Simulation summary

At the r2SCAN+rVV10 level, ThHfZr₂N₄ (thorium hafnium zirconium nitride) (#160) shows a lowest of the three principal plasma energies of 5.30 eV, a solar absorptance of a flat surface of 22 %, a quasi-static Q_LSPR (−ε_1/ε_2) at 633 nm of 3.06 and an optical reflectance for 633 nm light of 85 %. At the DFT-PBEsol level, CsSn₅ intermetallic (#191) (wavelength: 633, thickness: 10) shows a lowest of the three principal plasma energies of 2.04 eV, a second-largest principal plasma energy ħω_p as a fraction of the largest of 1, an optical reflectance for 633 nm light of 69 %, a quasi-static Q_LSPR (−ε_1/ε_2) at 633 nm of 1.15, a lightness index L* of 86 and an a* of 2. According to DFT-PBE, YSn₃Sb₄ (yttrium tin antimonide) (#221) (wavelength: 532, thickness: 10) has a lowest of the three principal plasma energies of 5.40 eV, an optical reflectance for 532 nm light of 72 %, a quasi-static Q_LSPR (−ε_1/ε_2) at 532 nm of 1.03, a lightness index L* of 88, an a* of -2 and a colour coordinate b* of 6. According to DFT-PBEsol, SrPt2Ga (R-3m) (wavelength: 800, thickness: 10) has a lowest of the three principal plasma energies of 2.51 eV, a second-largest principal plasma energy ħω_p as a fraction of the largest of 1, an optical reflectance for 800 nm light of 66 %, a quasi-static Q_LSPR (−ε_1/ε_2) at 800 nm of 0.71, a lightness index L* of 78 and an a* of 0.00. According to DFT-PBEsol, LiCdGa intermetallic (#62) (wavelength: 350, thickness: 10) has a lowest of the three principal plasma energies of 2.52 eV, a second-largest principal plasma energy ħω_p as a fraction of the largest of 0.87, an optical reflectance for 350 nm light of 79 %, a quasi-static Q_LSPR (−ε_1/ε_2) at 350 nm of 1.89, a lightness index L* of 89 and an a* of 0.00. According to DFT (r2SCAN), LiCaAg intermetallic (#62) has a lowest of the three principal plasma energies of 4.03 eV, a solar absorptance of a flat surface of 22 %, a quasi-static Q_LSPR (−ε_1/ε_2) at 350 nm of 1.33, an optical reflectance for 350 nm light of 57 %, a T_vis (daylight, 10 nm thick film) of 52 % and an absolute reflectance anisotropy between polarizations at 350 nm of 4 points. At the DFT (r2SCAN) level, YN₆ (yttrium nitride) (#176) shows a lowest of the three principal plasma energies of 1.13 eV, a solar absorptance of a flat surface of 50 %, a quasi-static Q_LSPR (−ε_1/ε_2) at 800 nm of 0.92, an optical reflectance for 800 nm light of 53 %, a T_vis (daylight, 10 nm thick film) of 51 % and an absolute reflectance anisotropy between polarizations at 800 nm of 10 points. According to DFT-PBEsol, Zr2NbCN2 (P3m1) (wavelength: 800, thickness: 10) has a lowest of the three principal plasma energies of 6.32 eV, a second-largest principal plasma energy ħω_p as a fraction of the largest of 1, a photon-energy span of the optically clear window above the lowest-lying plasmon mode of 0.00 eV, an optical reflectance for 800 nm light of 87 %, a quasi-static Q_LSPR (−ε_1/ε_2) at 800 nm of 2.66 and a lightness index L* of 86. At the r2SCAN+rVV10 level, NbBa₂O₂F₃ (#119) (wavelength: 633, thickness: 10) shows a lowest of the three principal plasma energies of 0.16 eV, a photon-energy span of the optically clear window above the lowest-lying plasmon mode of 0.00 eV, an optical reflectance for 633 nm light of 25 %, a quasi-static Q_LSPR (−ε_1/ε_2) at 633 nm of 0.00, a lightness index L* of 54 and an a* of 1. At the DFT-PBEsol level, Pd₂In₃ intermetallic (#164) (wavelength: 633, thickness: 10) shows a lowest of the three principal plasma energies of 4.78 eV, a second-largest principal plasma energy ħω_p as a fraction of the largest of 1, an optical reflectance for 633 nm light of 60 %, a quasi-static Q_LSPR (−ε_1/ε_2) at 633 nm of 0.19, a lightness index L* of 81 and an a* of 2. At the DFT (r2SCAN) level, PaWBeB (protactinium tungsten beryllium boride) (#19) (wavelength: 633, thickness: 10) shows a lowest of the three principal plasma energies of 1.97 eV, an optical reflectance for 633 nm light of 59 %, a quasi-static Q_LSPR (−ε_1/ε_2) at 633 nm of 0.04, a lightness index L* of 81, an a* of -1 and a colour coordinate b* of 3. According to DFT-PBEsol, Pd₅Hg₄Sb (palladium mercury antimonide) (#123) (wavelength: 633, thickness: 10) has a lowest of the three principal plasma energies of 4.42 eV, an optical reflectance for 633 nm light of 58 %, a quasi-static Q_LSPR (−ε_1/ε_2) at 633 nm of 0.48, a lightness index L* of 78, an a* of 1 and a colour coordinate b* of 7. At the DFT (r2SCAN) level, LiRuAl₂ intermetallic (#225) shows a lowest of the three principal plasma energies of 6.59 eV, a solar absorptance of a flat surface of 30 %, a quasi-static Q_LSPR (−ε_1/ε_2) at 633 nm of 0.41, an optical reflectance for 633 nm light of 61 %, a T_vis (daylight, 10 nm thick film) of 25 % and an absolute reflectance anisotropy between polarizations at 633 nm of 0 points. According to DFT (r2SCAN), Na₂Pt₂B (sodium platinum boride) (#127) has a lowest of the three principal plasma energies of 3.76 eV, a solar absorptance of a flat surface of 59 %, a quasi-static Q_LSPR (−ε_1/ε_2) at 633 nm of 0.00, an optical reflectance for 633 nm light of 21 % and a T_vis (daylight, 10 nm thick film) of 59 %. According to DFT-PBEsol, YThSe₂ (yttrium thorium selenide) (#166) (wavelength: 633, thickness: 10) has a lowest of the three principal plasma energies of 5.53 eV, an optical reflectance for 633 nm light of 59 %, a quasi-static Q_LSPR (−ε_1/ε_2) at 633 nm of 0.92, a lightness index L* of 72, an a* of 10 and a colour coordinate b* of 12. At the DFT (r2SCAN) level, MgAuGa intermetallic (#216) shows a lowest of the three principal plasma energies of 7.72 eV, a solar absorptance of a flat surface of 20 %, a quasi-static Q_LSPR (−ε_1/ε_2) at 633 nm of 2.80, an optical reflectance for 633 nm light of 86 %, a T_vis (daylight, 10 nm thick film) of 46 % and an absolute reflectance anisotropy between polarizations at 633 nm of 0 points. At the DFT-PBEsol level, LiIrSn₂ intermetallic (#225) (wavelength: 633, thickness: 10) shows a lowest of the three principal plasma energies of 5.08 eV, an optical reflectance for 633 nm light of 44 %, a quasi-static Q_LSPR (−ε_1/ε_2) at 633 nm of 0.00, a lightness index L* of 75, an a* of -3 and a colour coordinate b* of -4. According to DFT (r2SCAN), YZr2S4 (C2/m) has a lowest of the three principal plasma energies of 2.77 eV, a solar absorptance of a flat surface of 50 % and a T_vis (daylight, 200 nm thick film) of 0.0 %. At the DFT-PBEsol level, BaCaPd intermetallic (#107) (wavelength: 532, thickness: 10) shows a lowest of the three principal plasma energies of 1.34 eV, an optical reflectance for 532 nm light of 51 %, a quasi-static Q_LSPR (−ε_1/ε_2) at 532 nm of 0.57, a lightness index L* of 78, an a* of 4 and a colour coordinate b* of 10. At the DFT (r2SCAN) level, Ac₂IrTl₄In₄ intermetallic (#123) (wavelength: 633, thickness: 10) shows a lowest of the three principal plasma energies of 2.74 eV, an optical reflectance for 633 nm light of 70 %, a quasi-static Q_LSPR (−ε_1/ε_2) at 633 nm of 0.68, a lightness index L* of 85, an a* of 1 and a colour coordinate b* of 8. According to DFT-PBEsol, ScHfN2 (I41/amd) (wavelength: 633, thickness: 10) has a lowest of the three principal plasma energies of 6.49 eV, a second-largest principal plasma energy ħω_p as a fraction of the largest of 1, a photon-energy span of the optically clear window above the lowest-lying plasmon mode of 0.20 eV, an optical reflectance for 633 nm light of 87 %, a quasi-static Q_LSPR (−ε_1/ε_2) at 633 nm of 5.55 and a lightness index L* of 77. According to DFT-PBEsol, Mg3Pd4Sb4 (P-43m) (wavelength: 633, thickness: 10) has a lowest of the three principal plasma energies of 5.40 eV, a photon-energy span of the optically clear window above the lowest-lying plasmon mode of 0.00 eV, an optical reflectance for 633 nm light of 79 %, a quasi-static Q_LSPR (−ε_1/ε_2) at 633 nm of 2.61, a lightness index L* of 73 and an a* of 36. According to DFT-PBEsol, MgPdSn intermetallic (#216) (wavelength: 633, thickness: 10) has a lowest of the three principal plasma energies of 7.45 eV, a photon-energy span of the optically clear window above the lowest-lying plasmon mode of 0.00 eV, an optical reflectance for 633 nm light of 87 %, a quasi-static Q_LSPR (−ε_1/ε_2) at 633 nm of 4.00, a lightness index L* of 88 and an a* of 1. At the DFT (r2SCAN) level, perovskite OsSrO₃ (#62) shows a lowest of the three principal plasma energies of 3.10 eV, a solar absorptance of a flat surface of 65 %, a quasi-static Q_LSPR (−ε_1/ε_2) at 633 nm of 0.00, an optical reflectance for 633 nm light of 14 %, a T_vis (daylight, 10 nm thick film) of 76 % and an absolute reflectance anisotropy between polarizations at 633 nm of 1 points.